First-principles data

HfZrGeTiO8 (space group No. 82), constrained to the HfZrGeSiO8 lattice by PBE => calculated lowest direct band-gap energy E_dir 3.524 eV
Ni (space group Fm-3m) by LDA => bulk modulus B0 251 GPa [expt.: bulk modulus 183 GPa (isothermal)]
Zn3InGaO6 (space group No. 160), at p = 15 GPa by AM05 => cell volume per atom 10.9 A^3/atom
ordered Sn0.2Si0.8C (space group No. 156), at p = 6 GPa by WC => calculated lowest direct band-gap energy E_dir 2.116 eV
Hf2Ta3NbC6 (space group No. 6), under biaxial strain of -1% in the (001) plane by MACE-MPA-0 (machine-learned potential) => cell volume per atom 11.4 A^3/atom
HfZrMo4N6 (space group P312), -1% biaxial strain in the (0001) plane by r2SCAN => lattice parameter along the a axis 5.008 Å, c lattice constant 5.780 Å, density ρ 9.754 g/cm^3, average nearest-neighbor distance 2.189 Å, minimum first-shell distance around Zr 2.248 Å, d_max from Zr to its first coordination shell 2.248 Å
wurtzite InSb by PET-OMAD-S+D3(BJ) (machine-learned potential) => bulk modulus B0 42 GPa [expt.: InSb (zincblende, F-43m): bulk modulus 47 GPa]
Be4ReGa (space group No. 216) by MS2 => electronic density of states near the Fermi level (within about 0.2 eV) 0.543 states/eV per atom